| formula | method | remark | adatom adsorption energy E_ads (gas-phase atom as zero, negative if bound) [eV] |
|---|---|---|---|
| single Au atom adsorbed on the bare (-111) surface of monoclinic HfO2 | HSE06+D3(BJ)//r2SCAN+rVV10 | the same calculation in r2SCAN+rVV10 missed its lab check on metal adatoms | -1.176 |